Simulation summary

r²SCAN gives Th2SbN2 (I4/mmm) (under biaxial strain of -1% in the (001) plane) a strain normal to the (001) plane of 0.781 %.
PBE+D3(BJ) predicts that ZnMg2Cl6 (C2/m) (under biaxial strain of +1% in the (001) plane) (remark: doubtful) has a strain normal to the (001) plane of -0.642 %.